Calculated properties

Q: What does r²SCAN give for substitutional indium on the tungsten site (In(W)) in a sheet of tungsten disulfide (sublattice concentration 1/12) (remark: doubtful: it includes the strain energy of another functional's geometry)?
A: The substitution energy is 4.9 eV.

Task: estimate the PBE+D3(BJ) result for substitutional tellurium on the antimony site (Te(Sb)) (site 5 of 5) in Al4Ga4As3Sb5 (P1) (sublattice concentration 1/10) (remark: doubtful: it includes the strain energy of another functional's geometry).
Answer: substitution energy 0.0 eV

Q: What does PBEsol+D3 give for substitutional silicon on the boron site (Si(B)) in MgRbBO3 (P6_3/mmc) (sublattice concentration 1/6) (remark: doubtful: it includes the strain energy of another functional's geometry)?
A: The substitution energy is 1.8 eV.

Task: estimate the PET-OMat-S+D3(BJ) (machine-learned potential) result for substitutional silicon on the indium site (Si(In)) in magnesium indium sulfide (I4_1/amd) (sublattice concentration 1/8).
Answer: substitution energy 1.1 eV

Task: estimate the PET-MAD-S 1.6 (machine-learned potential) result for substitutional strontium on the rubidium site (Sr(Rb)) in PtCsRbI6 (F-43m) (sublattice concentration 1/4).
Answer: substitution energy -1.6 eV

Q: What does r2SCAN+D3(BJ) give for substitutional tellurium on the iodine site (Te(I)) in demicheleite-(I) (bismuth sulfoiodide) (sublattice concentration 1/8)?
A: The substitution energy is 1.8 eV.

Task: estimate the PET-OMat-S (machine-learned potential) result for substitutional antimony on the tin site (Sb(Sn)) in SnGeSiN4 (P2_1/m) (sublattice concentration 1/4).
Answer: substitution energy 1.6 eV

Task: estimate the SevenNet-0 (machine-learned potential) result for substitutional germanium on the nitrogen site (Ge(N)) (site 2 of 2) in beta-silicon nitride (P6_3/m) (sublattice concentration 1/16).
Answer: substitution energy 7.4 eV

Task: estimate the PET-OMat-S (machine-learned potential) result for substitutional zinc on the manganese site (Zn(Mn)) in B2 MnPd (Pm-3m) (sublattice concentration 1/16).
Answer: substitution energy -0.8 eV

Task: estimate the SCAN result for Cd substituting for Hg (next to 4 Te) in Hg3STe2 (P3m1) (1 in 12) (remark: doubtful: it includes the strain energy of another functional's geometry).
Answer: substitution energy -0.6 eV

Q: What does GGA-PBEsol give for substitutional niobium on the tungsten site (Nb(W)) (site 2 of 2) in tungsten mononitride (P6_3/mmc) (sublattice concentration 1/16) (remark: doubtful: it includes the strain energy of another functional's geometry)?
A: The substitution energy is -2.1 eV.

Task: estimate the PET-OMAD-S (machine-learned potential) result for In substituting for Ga (site 1 of 3) in Ga5Al2Sb7 (Imm2) (1 in 10).
Answer: substitution energy 0.2 eV

Task: estimate the SevenNet-l3i5 (machine-learned potential) result for substitutional sulfur on the antimony site (S(Sb)) in Na9Sb2P (C2/m) (sublattice concentration 1/4).
Answer: substitution energy -1.1 eV

Task: estimate the GGA-PBEsol result for substitutional germanium on the phosphorus site (Ge(P)) in AlGaPSb (R3m) (sublattice concentration 1/7).
Answer: substitution energy 1.0 eV

Q: What does PBE+D3(BJ) give for Fe substituting for W (site 1 of 2) in W2MoVS8 (Pmm2) (1 in 4)?
A: The substitution energy is 2.6 eV.

Q: What does PBE+D3(BJ) give for substitutional arsenic on the selenium site (As(Se)) (site 1 of 2) in 3R-molybdenum diselenide (-0.75% biaxial strain in the (0001) plane, 1/24 doping)?
A: The substitution energy is 1.4 eV.

Q: What does DFT-LDA give for Ga substituting for Zn in ilmenite-type ZnGeO3 (R-3) (1 in 8) (remark: doubtful: it includes the strain energy of another functional's geometry)?
A: The substitution energy is 1.0 eV.

Q: What does GGA-PBE give for Hf substituting for Ti in TiB (Pnma) (1 in 16) (remark: doubtful: it includes the strain energy of another functional's geometry)?
A: The substitution energy is 0.5 eV.

Q: What does r²SCAN give for substitutional silicon on the aluminum site (Si(Al)) in AlSc3N4 (I4/mmm) (sublattice concentration 1/4)?
A: The substitution energy is 2.0 eV.

Q: What does r²SCAN give for substitutional chlorine on the sulfur site (Cl(S)) in Pb2STe (R-3m) (sublattice concentration 1/7) (remark: doubtful: it includes the strain energy of another functional's geometry)?
A: The substitution energy is -0.4 eV.

Task: estimate the r²SCAN result for substitutional arsenic on the silicon site (As(Si)) (14-fold site) in TiZrGe2Si2 (C2) (sublattice concentration 1/12).
Answer: substitution energy -0.4 eV

Q: What does PBE+D3(BJ) give for substitutional carbon on the nitrogen site (C(N)) in gallium nitride (sublattice concentration 1/18) (remark: doubtful: it includes the strain energy of another functional's geometry)?
A: The substitution energy is 3.6 eV.

Task: estimate the PET-OMat-S (machine-learned potential) result for Ga substituting for Ge in GeSc2Te4 (I-4m2) (1 in 5).
Answer: substitution energy -0.4 eV

Q: What does GGA-PBEsol give for substitutional arsenic on the germanium site (As(Ge)) (next to 2 Ge and 2 Si) in SiGe (I-4m2) (-0.8% biaxial strain in the (001) plane, 1/15 doping)?
A: The substitution energy is 0.5 eV.